Benchmark for ThGeS (P4/nmm)

Density
- experiment: 8.32 g/cm³ (tetragonal, powder, directly measured density)
- experiment: 8.46 g/cm³ (tetragonal, powder, X-ray density)
- experiment: 8.4 g/cm³ (tetragonal, powder, X-ray density)
- calculated, r²SCAN+rVV10: 8.33 g/cm³
- calculated, DFT (r2SCAN): 8.24 g/cm³